Within r2SCAN, a Ga atom (bonded to 4 O and 1 H; to 5 O without the defect; 2.08 Å from the defect) at an O vacancy holding two H (charge +2; as one H on metal and a hydroxyl; the missing O was bonded to 2 Ga and 1 Zn; nearest metals Ga at 1.8 Å, Ga at 2.1 Å, Zn at 2.5 Å, Ga at 2.9 Å and Ga at 3.1 Å) in amorphous Ga-Zn-O with Ga:Zn = 5:1 (remark: not checked against measurements; a learned potential made the glass; without the cell's charged background, about 0.2 eV higher per unit of positive charge; with the core hole its sign may differ) is found to have an initial-state Ga 1s binding-energy shift (relative to its element's mean in the defect-free film) of 0.63 eV and an initial-state Ga 1s binding-energy shift (relative to the same atom without the defect) of 0.64 eV.
Within PBEsol ΔSCF on r2SCAN geometries, a Se atom occupying a S lattice site (Se(S)) in 2H-MoS2 (P63/mmc) (2H polytype, at the measured lattice, charge 0, atom: S with 3 Mo at 2.40 Å, 3.4 Å from the defect) (remark: such values missed their lab check, which had only other elements) is found to have a core-level S 2p binding-energy shift (relative to the perfect crystal) of 0.03 eV.
Within rev-vdW-DF2, the band of the bend of CH bonded to two C and two Ta (mixed with the bend of CH bonded to two C and Ta; C-C stretch of CH bonded to two C and Ta; the 4th highest in wavenumber of 9 such; 2 modes per cell) at the reacting site after the step RuCp2 → Ru(C5H5)* + C5H5* on bare Ta(110) surface (1.2 nm² per periodic cell) (remark: not checked against measurements; the product may have lower forms) is found to have an infrared intensity (per cell, field normal to the surface) of 0.4 km/mol.
the reaction Mo((CH3)3CN)2(N(CH3)2)2* → Mo((CH3)3CN)2(CH3NCH2)(N(CH3)2)* + H* on Mo(321) precovered with 5.4 CO per nm² (slab cell with a surface area of 1.67 nm²) was studied in r2SCAN+rVV10//rev-vdW-DF2 (remark: the same calculation in rev-vdW-DF2 missed its lab check on clean surfaces' barriers; the barrier may be far too high, as the path may not begin at the reactant's lowest pose; the clean surface's value is doubtful), where its energy of the transition state less that on the clean surface, both relative to the gas equals 2.23 eV.
The etch reaction LiF(s) + DME(g) → LiF(DME)(g) (DME = 1,2-dimethoxyethane) of bulk LiF crystal (Fm-3m) was studied in HSE06-D3(BJ)//r2SCAN+rVV10 (remark: only r2SCAN+rVV10 has a lab check's verdict), where its overall reaction energy per atom removed equals 1.93 eV.
A Zn atom occupying an In lattice site adjacent to a Zr atom occupying an In lattice site (Zn(In)–Zr(In)) in bixbyite In2O3 (charge +1, spin 1/2, on the In site with 6 O at a mean 2.19 Å and the In site with 6 O at a mean 2.19 Å, about C1 symmetry, nucleus: In with 6 O at 2.15 to 2.19 Å, 2.17 Å from the atom with the most spin) was studied in HSE06 (remark: the isotropic part lacks core polarization), where its principal ¹¹⁵In hyperfine value (smallest in size) equals -109 MHz, its principal ¹¹⁵In hyperfine value (middle in size) equals -112 MHz and its principal ¹¹⁵In hyperfine value (largest in size) equals -120 MHz.
Within r2SCAN, a Zn atom (bonded to 4 O at 1.93 to 2.05 Å) in amorphous In-Zn oxide (In:Zn = 1:5) (defect-free, quenched sample 5) (remark: such values missed their lab check; a learned potential made the glass) is found to have a quadrupole coupling C_Q of ⁶⁷Zn of 13.1 MHz and a field-gradient asymmetry η of 0.61.
An Al atom (bonded to 1 H at 1.69 Å and 4 O at 1.80 to 1.88 Å; bonded to the added H; 1.7 Å into the amorphous Al2O3 from the interface at the Ga face (0001) of Al0.25Ga0.75N) at interstitial H (charge -1; 0.3 Å into the amorphous Al2O3 from the interface at the Ga face (0001) of Al0.25Ga0.75N) in a stack of Al2O3 on Al0.25Ga0.75N(0001) was studied in PBEsol ΔSCF on HSE06 geometries (remark: atoms' shifts narrowly missed their lab check; one small model of the interface; the glass has partly ordered; the frozen core made Al's shifts 12% off in test molecules), where its core-level Al 2p binding-energy shift (relative to the same atom without the defect) equals -0.97 eV, its initial-state part of the Al 2p shift (relative to the same atom without the defect) equals -0.73 eV and its final-state (screening) part of the Al 2p shift (relative to the same atom without the defect) equals -0.24 eV.
the reaction Rh(EtCp)(chd)* → Rh(cyclo[C(CHCH3)CHCHCHCH])(chd)* + H* on Rh(100) (chd: 1,3-cyclohexadiene) was studied in optB88-vdW//rev-vdW-DF2 (remark: this method puts whole depositions too far uphill; a bond is so stretched that an adsorbate may be little more than its pieces; an adsorbate's ring lies on the surface, and has nearly left its metal), where its reaction energy (each species adsorbed separately) equals -3.04 eV.
Within PBEsol, the band of the symmetric C-H stretch of CH3 bonded to N (mixed with the symmetric C-H stretch of CH2 bonded to N and Ru; one mode per cell) at the reacting site after the step NMe2* → MeN=CH2* + H* (earlier: NMe2 is adsorbed alone) on bare Ru(0001) surface (1.0 nm² per periodic cell) (remark: not checked against measurements; the product may have lower forms) is found to have an infrared intensity (per cell, field normal to the surface) of 0.2 km/mol.
Te on Si's site next to Te on Si's site in diamond cubic Si (Fd-3m) (in its lowest form at each charge) was studied in r2SCAN, where its lowest principal value of the elastic dipole (positive if it expands the crystal) (charge +1, Fermi level at the valence band top) equals 13.8 eV, its middle principal value of the elastic dipole (positive if it expands the crystal) (charge +1, Fermi level at the valence band top) equals 13.8 eV and its highest principal value of the elastic dipole (positive if it expands the crystal) (charge +1, Fermi level at the valence band top) equals 18.0 eV.
aqueous H2O2 with HCl oxidizing the Ge-Ge bond of the germanium model cluster GeH2(OH)-GeH3 (3 additional explicit water molecules, 1 M preassociated etchant, stepwise oxidation) was studied in PBE0-D3(BJ)/SMD//B3LYP-D4 (remark: this method missed its lab check; the change with temperature is unreliable; ωB97M-V's barriers for Ge and SiGe are far above those from measured etch rates), where its log10 of the Eyring rate per bond in s⁻¹ (80 °C, 1 mol/L of preassociated etchant) equals -3.4.
A Ga atom (bonded to 4 O; 3.40 Å from the defect) at an O vacancy with two H 3.9 and 4.1 Å away (charge 0; as two H on metals; the missing O was bonded to 3 Ga; the metals nearest to the vacant site are Ga at 2.1 Å, Ga at 2.1 Å, Ga at 2.8 Å, Ga at 2.9 Å and Ga at 2.9 Å) in amorphous In-Ga oxide (In:Ga = 1:5) was studied in HSE06 on r2SCAN geometries (remark: such values missed their lab check; a learned potential made the glass; includes a lasting rearrangement of the glass), where its quadrupole coupling C_Q of ⁷¹Ga equals -13.6 MHz.
Within harmonic transition-state theory on rev-vdW-DF2, SiH2Cl2* → SiH2Cl* + Cl* on I-precovered, Si-terminated TaSi2(10-12) (6.5 I/nm²) (slab cell with a surface area of 1.53 nm²) (remark: this method missed its lab check on clean surfaces' barriers; the surface itself rearranges; an adsorbed state may be short-lived; it may split as it lands; the layer rearranges into a higher form than its reference, and a lower one may exist; the search may have missed a lower arrangement of the layer) is found to have a log10 of the forward rate constant in s⁻¹ (200 °C) of -9.4, a log10 of the forward rate constant in s⁻¹ (300 °C) of -5.8 and a log10 of the forward rate constant in s⁻¹ (400 °C) of -3.3.
Within LAK on r2SCAN geometries, an O atom (bonded to 2 In and 1 Zn; 3.12 Å from the defect) at interstitial H (charge +1; as a hydroxyl; nearest metals Ga at 2.6 Å, In at 2.6 Å, In at 2.8 Å, In at 3.0 Å and In at 3.3 Å) in amorphous mixed oxide of indium, gallium and zinc in the atomic proportions 4:1:1 (remark: such values missed their lab check; a learned potential made the glass; the structure isn't a minimum in HSE06; includes a lasting rearrangement of the glass) is found to have a quadrupole coupling C_Q of ¹⁷O of 3.98 MHz.
Within PBEsol, an isolated N adatom on clean β-Si3N4(0001) (remark: not checked against measurements; the surface is metastable, as it has a lower form) is found to have an adsorption energy from the free atom (negative if bound) of -4.406 eV.
Within PBEsol ΔSCF on r2SCAN+rVV10 geometries, a C atom (in C12H29N3Ta; bonded to 2 H, N and C; one of 4 alike) of the adsorbed product of the step O-H* + Ta(NtBu)(NEt2)3 → O-Ta(NtBu)(NEt2)2* + HNEt2 on OH-terminated m-ZrO2(-111) (4.5 bridging OH nm⁻²) (adsorbed at an areal density of 0.75/nm²) (remark: not checked against measurements; the product may have lower forms) is found to have a core-level C 1s binding-energy shift (relative to C bonded to 2 H, N and C in gaseous Ta(NtBu)(NEt2)3, a mean over 6 such atoms) of -0.72 eV.
an O vacancy near the interface of HfO2 on GaN(0001) (1.5 Å into the amorphous HfO2 from interface 2, the N face, (000-1), of GaN against HfO2, at a site bonded to 3 Hf) was studied in TASK (remark: one site in one model; one charge is only metastable; the glass itself may hold the carrier; the same calculation in HSE06 missed its lab check), where its transition level above valence band of GaN (-1/-2) equals 3.78 eV.
adsorbed AlFI2 on Al-terminated NiAl(100) was studied in detailed balance with unit sticking on rev-vdW-DF2 (remark: this method missed its lab check on binding energies), where its log10 of the desorption rate constant in s⁻¹ (200 °C) equals -14.0, its log10 of the desorption rate constant in s⁻¹ (300 °C) equals -8.7 and its log10 of the desorption rate constant in s⁻¹ (400 °C) equals -4.9.
The reaction La-O + HCl → La-Cl + H-O of one molecule with one La-O bond in vitreous LaAlO3 (at one 2.28 Å La–O bond chosen for a low-energy transition state, attacked La bonded to 6 O, leaving O bonded to 3 La at 103° and 114° to that bond, before the molecule arrives) was studied in r2SCAN+rVV10 (remark: a learned potential made the glass), where its Bader charge of the attacked La equals 2.12 e and its Bader charge of the leaving O equals -1.34 e.
Within r2SCAN-D4//ωB97X-D3(BJ), the gas-phase dissociative electron attachment e⁻ + P(OH)(OiPr)2 → P(OH)(OiPr)⁻ (as loosely held pieces) + OiPr (remark: not checked against measurements; a ground state's spin is unsure) is found to have a thermochemical threshold energy at 0 K of 3.07 eV.
Within TASK, interstitial O near the interface of amorphous ZrO2 on amorphous Al2O3 (5.3 Å into the amorphous ZrO2 from interface 1, bonded to 1 O + 2 Zr at charge +2, bonded to 3 Zr at charge -2) (remark: one site in one model; a metastable level in HSE06; not converged with the cell's size; its depth differs with its charge; the same calculation in HSE06 missed its lab check) is found to have a transition level above valence band of amorphous ZrO2 (0/-1) of 1.38 eV.
the reaction [CH3][N]1[SiH]2[N]([CH3])[C]12[CH3]* → cyclo[C(CH3)N(CH3)SiHN(CH3)]* on Ni(111) was studied in optB88-vdW//rev-vdW-DF2 (remark: the same calculation in rev-vdW-DF2 missed its lab check; it probably has a faster way to split; further bonds break past the saddle; the top lies below the separated reactants or products), where its activation barrier from the adsorbed reactant equals 0.47 eV and its energy of the transition state relative to the gas-phase reactant equals -3.08 eV.
Within HISS, Si on Ga's site near the interface of amorphous Al2O3 on amorphous InGaZnO4 (0.3 Å into the amorphous InGaZnO4 from interface 2, at a site bonded to 5 O, Fermi level at the VBM of amorphous InGaZnO4, against Si and α-Ga) (remark: one site in one model; not converged with the cell's size; a hybrid's energy for a metal is a doubtful reference; not checked against measurements) is found to have a formation energy (charge +2) of -6.80 eV.
An O atom (bonded to 1 In, 1 Ga and 1 Zn; 2.80 Å from the defect) at interstitial H (charge -1; as H on metal; nearest metals In at 1.8 Å, Ga at 2.2 Å, Zn at 2.6 Å, Zn at 2.7 Å and Ga at 2.9 Å) in amorphous In-Ga-Zn oxide (In:Ga:Zn = 5:1:6) was studied in r2SCAN (remark: not checked against measurements; a learned potential made the glass; usually not the lowest form at this charge; without the cell's charged background, about 0.2 eV higher per unit of positive charge; with the core hole its sign may differ), where its initial-state O 1s binding-energy shift (relative to its element's mean in the defect-free film) equals 0.35 eV and its initial-state O 1s binding-energy shift (relative to the same atom without the defect) equals 0.07 eV.
the gas-phase ligand exchange Pt(acac)2 + SiH(CH3)3 → PtH(acac) + Si(CH3)3(OC(CH3)(CHC(CH3)(O))) (acac: acetylacetonate) was studied in transition-state theory with Eckart tunneling on ωB97M-V//ωB97X-D3(BJ) (remark: not checked against measurements), where its log10 of the reaction probability per collision (100 °C, high-pressure limit) equals -18.4, its log10 of the reaction probability per collision (200 °C, high-pressure limit) equals -15.5, its log10 of the reaction probability per collision (300 °C, high-pressure limit) equals -13.6 and its log10 of the reaction probability per collision (400 °C, high-pressure limit) equals -12.3.
The reaction In-O-H* + ZnEt2 → In-O-ZnEt* + C2H6 (next cycle's ligand exchange; following O-H* + InMe3 → O-InMe2* + CH4 and then O-InMe2* + H2O → O-InMe(OH)* + CH4 and then O-InMe(OH)* + H2O → O-In(OH)2* + CH4; the grafted In is bonded to one O and one OH of the surface) on α-cristobalite SiO2(101) at a hydroxyl coverage of 4.9 nm⁻² (one OH per silanol Si) (A_cell = 1.63 nm²) was studied in rev-vdW-DF2//r2SCAN+rVV10 (remark: r2SCAN+rVV10 missed its lab check on barriers; the starting surface has a lower form), where its activation barrier (from the adsorbed state) equals 0.68 eV, its transition-state energy (relative to the separated reactants) equals 0.13 eV and its overall barrier (largest rise from any state to a later one, desorption included) equals 0.68 eV.
An O atom (in O3Ru; bonded to Ru, and to P of the surface) of reacted RuO4 (split into O3Ru (on In and P) and O (on In and P)) on pristine InP(110) (adsorbed at an areal density of 0.68/nm²) was studied in r2SCAN ΔSCF on r2SCAN+rVV10 geometries (remark: its lab check passed, but had no case like this; other products may be lower), where its core-level O 1s binding energy (from the vacuum level of the adsorbate-free surface, calibrated to one measured line) equals 536.10 eV.
The reaction Zn(C2H5)2(g) + H* → ZnC2H5* + C2H6(g) (exchange with a surface group; the molecule's C atom bonds to the surface group's H atom, and the rest of the molecule stays on the surface) at a surface N atom on H-covered AlN(000-1) surface (3/4 of top-layer atoms capped by H, 1.00 nm² supercell) was studied in RPBE//r2SCAN+rVV10 (remark: not checked against measurements), where its adsorption energy before reaction (negative if bound) equals 0.06 eV, its reaction energy (from the separated reactants to the separated products) equals -0.39 eV, its reaction energy (from the separated reactants to the adsorbed products, before desorption) equals -0.20 eV and its desorption energy of the gaseous product equals -0.19 eV.
Lu2Au2In (P4/mbm) was studied in PBEsol (remark: not checked against measurements; the lattice has imaginary phonons at 295 K in one or more functionals), where its ballistic conductance per area (across the (001) plane) equals 0.647 ×10¹⁵ S/m², its ballistic conductance per area (across the (100) plane) equals 0.320 ×10¹⁵ S/m², its ballistic conductance per area (across the (110) plane) equals 0.308 ×10¹⁵ S/m², its ballistic conductance per area (across the (101) plane) equals 0.622 ×10¹⁵ S/m², its ballistic conductance per area (across the (111) plane) equals 0.600 ×10¹⁵ S/m² and its ballistic conductance per area (mean over all planes) equals 0.472 ×10¹⁵ S/m².
Within r2SCAN, manganese-doped germanium (Fd-3m) with a substitutional dopant concentration of 6.8×10²⁰ cm⁻³ (1.56 at.%) (non-SOC calculation, ordered array of neutral impurities, host at its undoped r2SCAN lattice constants, conduction band edge defined at L) (remark: not checked against measurements; its carriers are neither clearly free nor bound; the valence band edge is ill-defined) is found to have a mean energy of the second-lowest minority-spin Mn d level in the conduction band (above the valence band edge) of 2.55 eV, a bottom of the second-lowest minority-spin Mn d level in the conduction band (above the valence band edge) of 2.42 eV, a top of the second-lowest minority-spin Mn d level in the conduction band (above the valence band edge) of 2.70 eV, a filling of the second-lowest minority-spin Mn d level in the conduction band of 0.0 % and a share on Mn of the second-lowest minority-spin Mn d level in the conduction band of 35 %.
SiH2I2* → SiH2I* + I* on O-precovered, Si-terminated tetragonal WSi2(112) (12.9 O/nm²) (slab cell with a surface area of 1.24 nm²) was studied in r2SCAN+rVV10//rev-vdW-DF2 (remark: the same calculation in rev-vdW-DF2 missed its lab check on clean surfaces' barriers; the surface itself rearranges; it may split as it lands; may include a further rebuilding of the surface; only an estimate, as no saddle converged), where its activation barrier from the adsorbed reactant equals 1.72 eV.